Simulation summary

DFT (r2SCAN) run on LiYCu2P2, (10-10) slab, approximately 14 Å thick, with Ag on the outermost Cu sites finished: electron work function = 4.31 eV